ordered Si0.5Ge0.5O2 in #65, under uniaxial strain of +3% in the [001] direction, other dimensions fixed by DFT-PBE (remark: without LO-TO splitting) → highest optical phonon frequency at Γ 813 cm^-1
PbGe2SiS5 in #8 by HSE06@PBE → theoretical bandgap 1.20 eV
La2FeNiGa4 in #38, +1.2% (001) biaxial strain by PET-OMat-S (machine-learned potential) → elastic strain energy 2.225 meV per atom, mean in-plane stress (negative in compression) 1.435 GPa
Ni3Sn2Bi2 in #8, uniaxial strain ∥ [100]: +2% by DFT-PBEsol → maximum distance from Ni to its first-shell neighbors 2.942 angstrom, average transverse strain -0.526 %